Calculated properties

formula	space group	case	functional	magnetic moment per atom [μ_B/atom]
C$_{14}$H$_{16}$Cu$_{2}$N$_{8}$S$_{4}$	P$\bar{1}$, #2	at a pressure of 1 GPa	rVV10	0.05